r2SCAN+rVV10 gives H2Se adsorbed on OH-terminated amorphous HfO2 (6.7 OH nm⁻²) (molecularly adsorbed at 0.84 per nm²) (remark: one small patch, and a learned potential made the glass) a shortest bond from adsorbate Se to surface Hf of 3.19 Å and a largest-magnitude change in Se-H bond length on adsorption (signed) of 0.013 Å. r2SCAN+rVV10 predicts that a surface O atom (bonded to Si, and to Hf of the adsorbate; 0.3 Å below the adsorbate-free surface's top heavy atom) beside the adsorbed product of the step O-Hf(C5H5)(NMe2)2* → O-Hf(C5H5)(NMeCH2)* + HNMe2 (earlier: HfCp(NMe2)3 binds at O-H and loses NMe2 as HNMe2) on α-cristobalite SiO2(101) with 4.9 single silanols per nm² (coverage 0.61 per nm²) (remark: the product may have lower forms) has an O–Si bond length of 1.60 Å and a surface–adsorbate O–Hf bond length of 1.97 Å. DD-PBE0 gives O interstitial in low-density amorphous InGaZnO4 (5.53 g/cm³) (site with a peroxo group for q = 0, binding Ga (1.91 Å) and Zn (2.02 Å) through one O, Zn (1.90 Å) and In (2.20 Å) through the other) (remark: a learned potential made the glass; not checked against measurements, and a related check on crystals missed; one site in one model) a (−2/0) defect level below the bottom of the conduction band of 1.66 eV and a (−2/0) defect level above the top of the valence band of 2.06 eV. PBEsol ΔSCF on HSE06 geometries predicts that an O atom (bonded to 1 Zn at 1.94 Å, 1 Hf at 2.09 Å and 1 In at 2.22 Å; 1.5 Å into the amorphous In3GaZn2O8 from the interface) in a stack of amorphous In3GaZn2O8 capped with amorphous HfO2 (remark: atoms' shifts narrowly missed their lab check; one small model of the interface) has an EB − ⟨EB⟩ for O 1s (average taken inside the amorphous In3GaZn2O8) of -0.51 eV, an initial-state contribution to the O 1s core-level shift relative to the mean line inside the amorphous In3GaZn2O8 of -0.43 eV and an electronic relaxation contribution to the O 1s BE shift from the average over interior oxygen atoms of the amorphous In3GaZn2O8 of -0.08 eV. r2SCAN on r2SCAN+rVV10 geometries predicts that a polar o-phase (Pca21) Hf0.5Zr0.5O2 (100) film with 2 layers of metal ions and vacuum on both sides (P ∥ c, alt. Hf/Zr planes, O swapped for 2 F on both sides, 2× per side per 26 Å²) (remark: not checked against measurements; rough, as the bare film leaves this phase) has an E(products) − E(reactants) per O replaced by 2 F when the clean slab reacts with HF and liberates H2O of -2.094 eV. RPBE predicts that Mn substituting for Si at the coincidence interface of C54 TiSi2(001) with Si-terminated 3C-SiC(111) (1 solute atom/0.59 nm², supercell matching 3:7 surface cells, rotation θ = 10.7°, ε(SiC) = 1.6%, 1%, with a < b < c) (remark: the same calculation in r2SCAN missed its lab check; an idealized interface, with no sites tried inside the SiC; includes a transfer of charge that parted faces wouldn't have) has a change in ideal work of separation per segregant atom, Rice-Wang thermodynamic model, segregant on the SiC fracture surface (negative if embrittling) of 1.42 eV. transition-state theory on r2SCAN+rVV10 predicts that Pd/Pd(1 ML)/Mo(110) with the overlayer pseudomorphic, single adatom (remark: not checked against measurements; the added element's arrangement is assumed) has a hopping rate per path in the easiest direction at 25 °C of 2.8e+06 s⁻¹, a hopping rate per path in the easiest direction at 100 °C of 4.2e+07 s⁻¹, a hopping rate per path in the easiest direction at 250 °C of 9.1e+08 s⁻¹ and a hopping rate per path in the easiest direction at 400 °C of 5e+09 s⁻¹. r2SCAN+rVV10 gives the reaction Hf-O + H2O → Hf-OH + H-O of one molecule with one Hf-O bond in a-HfSiO4 (at one 1.87 Å bond picked for a low product, with the attacked Hf bonded to 6 O, and the leaving O to 2 Hf at an angle of 149° to the bond, before the molecule comes) (remark: a learned potential made the glass) a QTAIM charge of the attacked Hf center of 2.62 e and a net Bader charge on the departing O of -1.22 e. r2SCAN+rVV10 predicts that interstitial Ti in monoclinic As2Se3 (P21/c) (remark: the spin is unsure; a lower state may be missing) has an on-site magnetic moment of Ti in the +2 charge state, integrated over the PAW sphere of 1.36 μ_B. r2SCAN+rVV10 gives Co(CO)3(NO) adsorbed on the bare (0001) facet of Ru (molecularly adsorbed at 0.99 per nm²) (remark: this method missed its lab check; partly dissociated, with a bond stretched by over 18%) an adsorption energy, defined as E(adsorbate/surface) − E(surface) − E(free adsorbate) of -4.17 eV. LAK on r2SCAN geometries gives GaAs (F-43m) with B on 6.25% of the Ga sites (1.4×10²¹ cm⁻³) (periodic array of neutral dopants, at the undoped r2SCAN lattice, no spin-orbit coupling) (remark: not checked against measurements) a shift of the valence band maximum on doping, referenced to the host atomic cores of 0.002 eV, a remaining spectral weight at the top of the valence band of 96 %, an atom-projected weight of B at the valence band edge EV of 1.0 %, a CBM shift upon doping, with host-core alignment of -0.180 eV, a fraction of spectral weight preserved at the conduction band edge of 94 % and a CBM weight on B of 4.4 %. r2SCAN+rVV10 predicts that a ferroelectric Pca2_1 Hf0.5Zr0.5O2(001) film sandwiched between Ti-terminated TiC(111) electrodes under short-circuit conditions (8 cation planes thick, ordered alloy, rock-salt TiC strained to fit the film, abrupt single-domain model, polarization counted from cubic fluorite, at the interface that the polarization points toward) (remark: not checked against measurements; the film became distorted at an interface; the film reconstructed here) has an areal density of O(film)–Ti(electrode) contacts of 22.7 per nm², a d_min(O_film–Ti_electrode) of 2.09 Å, an average O(film)–Ti(electrode) bond length of 2.22 Å, an areal density of Hf(film)–Ti(electrode) contacts of 11.4 per nm², a d_min(Hf_film–Ti_electrode) of 2.93 Å and an average Hf(film)–Ti(electrode) bond length of 3.24 Å. rev-vdW-DF2 predicts that SiH3N(CH3)2(ads) on Si-terminated MoSi2(112), tetragonal phase (remark: this method missed its lab check) has an energy of adsorption (negative = exothermic) of -1.28 eV and a ΔE_form (ref. CH4(g), NH3(g), SiH4(g), H2(g)) of 0.34 eV. scalar-relativistic ωB97M-V predicts that the nickel–lanthanum neutral-atom pair in isolation (lowest-lying state found, measured from the free-atom dissociation limit) (remark: not checked against measurements) has an interaction energy ΔE_int at 1.3 Å of 29.84 eV, an interaction energy ΔE_int at 1.4 Å of 17.08 eV, an interaction energy ΔE_int at 1.5 Å of 9.128 eV, an interaction energy ΔE_int at 1.6 Å of 4.249 eV, an interaction energy ΔE_int at 1.8 Å of -0.430 eV and an interaction energy ΔE_int at 2 Å of -1.928 eV. HSE06 on r2SCAN geometries gives ZnO (P63mc) with Sb on 2.08% of the Zn sites (8.8×10²⁰ cm⁻³) (periodic array of neutral dopants, at the undoped r2SCAN lattice, site symmetry 3m, no spin-orbit coupling) (remark: not checked against measurements) a theoretical energy gap of the pure host crystal of 2.513 eV. r2SCAN-D4//ωB97X-D3(BJ) gives the product complex of the gas-phase silylation Rh(acac)3 + SiH4 → Rh(SiH3)(acac)2 + Hacac (singlet; Hacac: acetylacetone (enol), acac: acetylacetonate) (remark: not checked against measurements) a H − H(separated reactants) at 298 K of -12.9 kJ mol⁻¹.